Simulation summary

When ThCrN2 (Pmmn) is calculated with r2SCAN, the modulus of rigidity (G) is 117 GPa and the modulus of elasticity in tension is 291 GPa.